{"compound": "La2Y3LuO9", "space_group": "P3m1, trigonal", "system": "neutral O monovacancy (site 8 of 9), 45 atoms/cell", "method": "DFT (r2SCAN)", "average nearest-neighbor outward relaxation at the defect site [Å]": 0.007, "maximum host-atom displacement [Å]": 0.074}
{"compound": "Mg3Cd3Se4Te2", "space_group": "P3m1, trigonal", "system": "Se-site Bi (site 1 of 4), substitution level 1/16", "method": "DFT (LDA)", "remark": "doubtful", "total magnetic moment per cell [μ_B]": 0.483, "highest spin moment of any atom [μ_B]": 0.090}
{"compound": "SrPb2Te3", "space_group": "C2/m, monoclinic", "method": "DFT (r2SCAN)", "theoretical band gap [eV]": 1.57}
{"compound": "La2Sc", "system": "(110)-oriented slab, ~10 Å thick", "method": "DFT (PBEsol)", "unit-cell edge length a [Å]": 5.090, "lattice constant b [Å]": 14.16, "mean NN distance [Å]": 3.224, "z_max − z_min of the atomic positions [Å]": 7.488}
{"compound": "MgYAu2Zn2 (11-20)", "space_group": "P-3m1, trigonal", "system": "6.7 Å thick film", "method": "HSEsol", "theoretical band gap [eV]": 0.00}
{"compound": "SrGeF6 (1 1 0)", "space_group": "Fm-3m, cubic", "system": "8.9 Å thick film", "method": "r2SCAN+SOC", "E_surf [J/m²]": 0.60}
{"compound": "CaYSe2", "space_group": "P4/mmm", "system": "Zr substituting for Ca, 1 in 8", "method": "hybrid DFT (HSE06)", "substitution energy [eV]": 2.08}
{"compound": "CsRbTe3 (1 1 0)", "space_group": "Cmc21, orthorhombic", "system": "6.8 Å thick film", "method": "DFT (PBEsol)", "E_surf [J/m²]": 0.17}
{"compound": "CrFe4Ir", "space_group": "F-43m", "method": "SCAN+rVV10", "N(E) within ~0.4 eV of E_F [states/eV per atom]": 0.883, "spin polarisation near the Fermi level [%]": 29.86, "highest spin moment of any atom [μ_B]": 3.160}
{"compound": "NaCd2GaO4", "space_group": "I-42m, tetragonal", "system": "neutral Na monovacancy, 40 atoms/cell", "method": "DD-RSH-CAM", "remark": "doubtful", "total magnetic moment per cell [μ_B]": 0.250, "highest spin moment of any atom [μ_B]": 0.107}
{"compound": "Pt2CuIn4", "space_group": "R-3m, rhombohedral", "method": "DFT (r2SCAN)", "N(E) within ~0.2 eV of E_F [states/eV per atom]": 0.422}
{"compound": "SiC", "space_group": "Cm, monoclinic", "system": "Si-site P (site 7 of 7), 7.14% P substitution", "method": "TM", "N(E) within ~0.4 eV of E_F [states/eV per atom]": 0.114}